Calculated properties

[HSE06 hybrid DFT] O vacancy with added 2 H near the interface of SiO2 on the polar faces of 4H-SiC (model 3), 0.8 Å into a-SiO₂ from interface 1, SiO₂/4H-SiC(0001) (Si face) (remark: one site in one model; this method missed its lab check): defect level (+2/0) above E_V of 4H-SiC = 0.87 eV